Calculated properties

crystal	system	method	remark	Bader charge of the attacked S [e]	Bader charge of the leaving S [e]
GeS2 (amorphous)	reaction S-S + H2O → S-OH + H-S of one molecule with one S-S bond, at one 2.05 Å bond picked for a low product, with the attacked S bonded to 2 S, and the leaving S to 1 S and 1 Ge at an angle of 98° to the bond, before the molecule comes	r²SCAN+rVV10	a learned potential made the glass	0.02	-0.34